pristine (100) surface of TiN, Mo(CO)6 adsorbed on a full inhibitor layer of 1-octanethiol (bound by OctSH → C8H17S* + ½ H2; 5.6 per nm²), 1.78 nm² of surface per supercell by rev-vdW-DF2//r2SCAN+rVV10 (remark: not checked against measurements) → energy change on adsorption of the intact molecule (negative if bound) -0.25 eV
(2×1)-O/W(110) with 1/2 ML of O at 3-fold sites, HfCl4 adsorbed on a full inhibitor layer of aniline (bound by aniline → C6H6N* + ½ H2; 3.5 per nm²), less one molecule per cell,, 1.70 nm² of surface per supercell by optB88-vdW//r2SCAN+rVV10 (remark: not checked against measurements; the inhibitors move aside, over an unknown barrier) → energy change on adsorption of the intact molecule (negative if bound) -0.88 eV
pristine Ru(0001), trihydrido(trimethylamine)aluminium adsorbed on a full inhibitor layer of (dimethylamino)trimethylsilane (bound by SiMe3(NMe2) → SiC5H14N* + ½ H2; 1.9 per nm²), 1.57 nm² of surface per supercell by r2SCAN+rVV10 (remark: not checked against measurements; it binds more strongly between the inhibitors) → energy change on adsorption of the intact molecule (negative if bound) -0.44 eV
amorphous HfO2 film surface with an areal OH density of 6.7/nm², trimethylgallium adsorbed on a full inhibitor layer of aniline (bound by aniline + OH* → C6H6N* + H2O; 4.2 per nm²), less one molecule per cell,, 1.19 nm² of surface per supercell by ωB97M-V//r2SCAN+rVV10 (remark: not checked against measurements; one patch of a glass that a learned potential made) → energy change on adsorption of the intact molecule (negative if bound) -0.77 eV
pristine Cu(111), bis(ethylcyclopentadienyl)ruthenium adsorbed on a full inhibitor layer of isopropanol (bound by iPrOH → C3H7O* + ½ H2; 3.4 per nm²), less one molecule per cell,, 1.48 nm² of surface per supercell by r2SCAN+rVV10 (remark: not checked against measurements) → energy change on adsorption of the intact molecule (negative if bound) -1.04 eV
methylated a-SiO2 slab modeling SiOCH, bearing 2.8 Si-CH3 groups and 1.4 OH groups per nm², triisobutylaluminium adsorbed on a full inhibitor layer of (dimethylamino)trimethylsilane (bound by SiMe3(NMe2) + H* → SiC3H9* + C2H7N; 0.7 per nm²), 1.45 nm² of surface per supercell by rev-vdW-DF2//r2SCAN+rVV10 (remark: not checked against measurements; one patch of a glass that a learned potential made; the slab may have a lower form) → energy change on adsorption of the intact molecule (negative if bound) -0.80 eV
amorphous MoO3 with 4.1 × 10¹⁴ OH/cm² (model of Mo native oxide), tricarbonyl(trimethylenemethane)ruthenium adsorbed on a full inhibitor layer of butylphosphonic acid (bound by BuPO3H2 + OH* → PC4H10O3* + H2O; 3.4 per nm²), 1.46 nm² of surface per supercell by optB88-vdW//r2SCAN+rVV10 (remark: not checked against measurements; one patch of a glass that a learned potential made) → energy change on adsorption of the intact molecule (negative if bound) -0.72 eV
clean c-TaN(100), distorted, bis(acetylacetonato)dioxomolybdenum adsorbed, 1.54 nm² of surface per supercell by rev-vdW-DF2//r2SCAN+rVV10 (remark: not checked against measurements; a structure isn't fully relaxed; crowded by its periodic images; its electronic state is in doubt; the adsorbed molecule has a nearly broken bond; the ideal slab's distortion is peculiar to this cell) → energy change on adsorption of the intact molecule (negative if bound) -7.12 eV
a-Al2O3 with 7.2 F/nm², tricarbonyl(2,3-dimethylbutadiene)ruthenium adsorbed, 1.11 nm² of surface per supercell by optB88-vdW//r2SCAN+rVV10 (remark: not checked against measurements; one patch of a glass that a learned potential made; the slab has a lower form) → energy change on adsorption of the intact molecule (negative if bound) -1.35 eV
amorphous Si3N4 with 4.3 NH2 and 4.3 NH per nm², Si(NCO)4 adsorbed, 1.16 nm² cell by ωB97M-V//r2SCAN+rVV10 (remark: not checked against measurements; one patch of a glass that a learned potential made; the slab has a lower form) → energy change on adsorption of the intact molecule (negative if bound) -1.07 eV